Simulation summary

We ran r2SCAN + Boltzmann transport with a constant mean free path on tetragonal BaCu2Sb2 [P4/nmm, #129] (r2SCAN-optimized geometry) (remark: this method missed its lab check; so anisotropic that a polycrystal's value can lie far from the mean) and found that its apparent carrier density from the size of the mean Hall coefficient at 295 K is 1.10 ×10²² cm⁻³ and its Hall mobility at 295 K per nm of mean free path is 2.86 cm²/(V s). When β-Si3N4(0001) with 6.0 NH2 and 6.0 NH per nm², after Br-for-NH2 exchange at 2.0 per nm² (lateral cell area of 1.50 nm²) is calculated with HSE06//r2SCAN+rVV10, the highest occupied level of the slab's upper half (relative to vacuum) is -5.87 eV and the lowest unoccupied level of the slab's upper half (relative to vacuum) is -0.81 eV. We ran a collision-limit estimate on r2SCAN-D4//PBE0-D3(BJ) on the gas-phase reaction Sn(OEt)4 → Sn(OEt)3 + OEt (remark: not checked against measurements) and found that its log10 of an upper bound on the high-pressure rate constant in s⁻¹ (200 °C) is -9.7, its log10 of an upper bound on the high-pressure rate constant in s⁻¹ (300 °C) is -4.2 and its log10 of an upper bound on the high-pressure rate constant in s⁻¹ (400 °C) is -0.3. When the reaction O-H* + Mo(NtBu)2(NMe2)2 → O-Mo(NtBu)2(NMe2)* + HNMe2 (Mo(NtBu)2(NMe2)2 = bis(tert-butylimido)bis(dimethylamido)molybdenum) at a full inhibitor layer of acetic acid (bound by AcOH + OH* → C2H3O2* + H2O; 3.4 per nm²) on amorphous SiO2 with 4.1 OH/nm² (lateral cell area: 1.45 nm²) is calculated with r2SCAN+rVV10 (remark: an unconfirmed saddle; one patch of a glass that a learned potential made; the slab has a lower form), the reacting H-N distance at the transition state is 1.46 Å, the reacting Mo-O distance at the transition state is 4.00 Å, the reacting O-H distance at the transition state is 1.12 Å and the reacting Mo-N distance at the transition state is 2.13 Å. We ran CCSD(T)//ωB97X-D3(BJ) on the gas-phase electron-impact dissociative ionization e + ReO2Br → ReOBr⁺ + O + 2e (remark: not checked against measurements; some of this molecule's thresholds have a large triples correction) and found that its thermochemical threshold energy at 0 K is 15.66 eV. We ran r2SCAN + Landauer transport on W bicrystal (bcc) with O interstitial at its asymmetric Σ27 (1 -4 1)/(-11 -4 5) boundary, 35.4° (position 2 in the MLIP stability order of 88 sites (most stable = 1), coverage of 0.78 solute atoms per nm²) (remark: this method missed its lab check on pure metals' clean boundaries; the solute changed the boundary's structure) and found that its specific resistance added to the clean boundary's is 0.124 fΩ m², its specific resistance is 1.58 fΩ m², its mean electron reflection probability (incident from the (1 -4 1) grain) is 58.0 %, its mean electron reflection probability (incident from the (-11 -4 5) grain) is 56.9 % and its Landauer conductance per area is 0.3644 ×10¹⁵ S/m². When the aqueous cleavage of the Hf-O bond of HfF3-OSi(OH)3 (a cluster model of a silicate of Hf) by F⁻ (3 further explicit waters, etchant at 1 mol/L, a path on which the metal first binds the new group) is calculated with ωB97M-V/SMD//B3LYP-D4 (remark: this method missed its lab check; no saddle was found, so a constrained structure stands in for it; includes the metal's uptake of water; the metal may hold too few waters; forms with a further bridge, which can be much lower, were left out), the Gibbs energy of the third transition state relative to the separated reactants (Hf-O breaks, 25 °C) is -63.4 kJ/mol. When a rearranged form of fluorinated monoclinic ZrO2(-111), with F, after replacing 2.3 O per nm² by 2 F each (1.33 nm² cell) is calculated with r2SCAN+rVV10 (remark: a rebuilt layer, which a real surface needn't reach), the mean Bader charge (added F bonded to 2 Zr) is -0.74 e and the mean F-Zr bond length (added F bonded to 2 Zr) is 2.121 Å.